{"formula": "CaY", "sg": "P4/nmm", "xc": "DFT (r2SCAN)", "yttrium site moment [μ_B]": 0.25}
{"formula": "Li6HO(PO4)", "sg": "F-43m", "xc": "hybrid DFT (HSE06)", "calculated energy gap [eV]": 5.78}